At the r²SCAN level, a neutral nickel vacancy (VNi) in LaNiSi (I4₁md) (Ni-rich limit) shows a formation energy E_f of 1.16 eV.
According to r2SCAN+rVV10, Nb₂NiSe₂S₄ (C2/m) has an E_exf of 22.3 meV/Å^2, a layer exfoliation energy (ΔE_exf) of 74 meV/atom, a single-layer electronic density of states at the Fermi energy of 0.16 per eV per atom, a single-layer work function Φ of 5.52 eV and a geometric thickness of one layer (without vdW radii) of 3.42 angstrom.
At the HSE06 level, an oxygen–vacancy defect pair (Oᵢ–V_Ge) in zinc-blende SiGe (F4̄3m) (compositionally ordered alloy) (remark: v_Ge–O_i can rearrange into a lower defect; v_Ge(0) can rearrange into a lower defect) shows a binding energy of the complex (EF at the VBM, positive means attraction) of 2.57 eV and a binding energy of the complex (neutral pair from neutral constituents, positive means attraction) of 2.57 eV.
At the HSE06 level, a vacancy–nitrogen defect pair (VB–NB) in hexagonal BN (remark: the host may rearrange around N_B–v_B(-3); N_B–v_B(-3) may not be converged; v_B(-3) may not be converged; v_B can rearrange into a lower defect) shows a binding energy of the complex ((N_B-V_B)[3-] from N_B[0] + V_B[3-], positive means attraction) of 1.13 eV.
According to r2SCAN with HSE06 band edges, aluminum replacing silicon (AlSi) in thortveitite-type Sc₂Si₂O₇ has a charge-state transition level (+/0) referenced to the VBM of 0.23 eV, a charge-state transition level (+/0) under the CBM of 6.16 eV, a charge-state transition level (0/-) referenced to the VBM of 1.28 eV and a charge-state transition level (0/-) under the CBM of 5.11 eV.
At the PBE0 level, an oxygen–sulfur defect pair (Oᵢ–S_O) in β-Ga₂O₃ (remark: S_O–O_i(+2) has rearranged away from the named sites) shows a charge-state transition level (2+/0) referenced to the VBM of 2.61 eV.
At the r2SCAN+rVV10 level, the (0001) surface of 1T-NbSe2 (P-3m1) (ending in Se over Nb) shows an outward relaxation of surface Se atoms relative to the slab center of 0.01 angstrom.
According to r2SCAN with HSE06 band edges, As on P's site in CaP (P-62m) (site 4h at 1/3 2/3 0.2, in the growth that favours it most) has a formation energy at the VBM for charge state +1 of 0.56 eV, a formation energy at the VBM for charge state 0 of 0.21 eV, a formation energy at the VBM for charge state -1 of 1.19 eV and a formation energy at the VBM for charge state -2 of 2.22 eV.
At the r²SCAN level, dilute oxygen replacing nitrogen (ON) in Hf₃AlN (Cmcm) (remark: with a chemical potential of -4.19 eV for the replaced atom) shows an enthalpy of solution from the pure element of -5.51 eV.
At the HSE06 level, N on Te's site in CdAlSbTe (R3m) shows a charge-state transition level (0/-) referenced to the VBM of 0.05 eV and a charge-state transition level (0/-) under the CBM of 1.73 eV.
At the HSE06 level, a statistically disordered mixed crystal of MgₓZn₁₋ₓTe (x = 0.489) (F4̄3m) shows a theoretical SOC-corrected band gap of 2.42 eV and a theoretical band-gap bowing of 0.57 eV.
According to r2SCAN+rVV10, a neutral silver vacancy (VAg) in AgMn₂InTe₄ (I4̄2m) (Ag-rich limit) has a ΔEf without atomic relaxation of 1.18 eV.
According to r²SCAN, the (0001) face of Mn₂InCr₃Se₈ (R3̄m) (outermost layer half a plane of In, subsurface Mn, from the bulk band edges) has a conduction band minimum below the vacuum level of 4.99 eV.
According to r2SCAN with HSE06 band edges, interstitial Hg in HgCd2O3 (R-3m) (remark: further charges may be stable) has a ZPL energy for hole capture by the 0 charge state of 1.06 eV, a relaxation energy E_rel (hole capture, initial charge 0) of 0.29 eV, an average vibrational quantum for hole capture by a center of charge 0 of 35 meV, a classical NMP hole-capture barrier (initial charge state 0) of 0.50 eV, a PL band maximum ħω_max for radiative capture of a VBM hole in charge state 0 of 0.77 eV and a FWHM at room temperature of the luminescence from hole capture by a centre of charge 0 of 0.31 eV.
At the r²SCAN level, the (110) face of K₃ZnH₅ (I4/mcm) (outermost layer half a plane of K₂H₂, subsurface K) shows an occupied surface-state energy relative to the VBM of 0.26 eV, an E_CBM − ESS (lowest unoccupied surface state) of 0.56 eV and a directionally averaged tensile surface stress of -0.1 N/m.
At the r2SCAN with HSE06 band edges level, a selenium interstitial (Seᵢ) in chalcopyrite AgAlSe₂ (remark: further charges may be stable) shows a PL FWHM (300 K, electron capture, initial charge +1) of 0.23 eV.
At the HSE06 level, the (112̄0) face of KZnAs (P6₃/mmc) (outermost layer half a plane of KZnAs, subsurface KZnAs, from the bulk band edges) shows an ionization energy of 3.94 eV.
According to r2SCAN with HSE06 band edges, substitutional yttrium (YSi) in Si has a ZPL energy for hole capture by the -1 charge state of 0.75 eV, a relaxation energy E_rel (hole capture, initial charge -1) of 0.23 eV, an average vibrational quantum for hole capture by a center of charge -1 of 25 meV, a lower bound on the electron–phonon coupling strength (Huang–Rhys S) for hole capture at defect charge -1 of 9.1, a classical NMP hole-capture barrier (initial charge state -1) of 0.31 eV and a PL band maximum ħω_max for radiative capture of a VBM hole in charge state -1 of 0.53 eV.
According to r2SCAN with HSE06 band edges, Ge on B's site in cristobalite-type BPO4 (I-4) (remark: further charges may be stable) has a number of unpaired electrons (q = +1) of 0.00, a number of unpaired electrons (q = 0) of 1 and a number of unpaired electrons (q = -1) of 0.00.
At the r2SCAN with HSE06 band edges level, chalcopyrite AgGaS₂ (I4̄2d) shows a p-type limit of EF − EV of -0.17 eV and an n-type doping limit (E_CBM − EF) of 0.61 eV.
According to r²SCAN, the (110) face of Na₂Si₂O₅ (P2₁/c) (outermost layer O, subsurface Na₂O₃) has an outward relaxation of surface O atoms relative to the slab center of -0.04 angstrom.
At the r²SCAN level, the (110) face of ZrRuIrGa (F4̄3m) (outermost layer ZrRuIrGa, subsurface ZrRuIrGa) shows a surface energy σ of 2.20 J m⁻².
At the r2SCAN+rVV10 level, the (001) face of In₂TeS₂ (I4₁md) (outermost layer half a plane of In, subsurface Te and, on the other side, outermost layer half a plane of In, subsurface 2 S) shows an averaged surface energy E_surf of 0.75 J m⁻² and an isotropic part of the mean tensile surface stress of -0.1 N/m.
According to r²SCAN, the (010) face of BaCaAg (P2₁/c) (outermost layer Ag, subsurface Ba) has an E_vac − EF of 2.54 eV.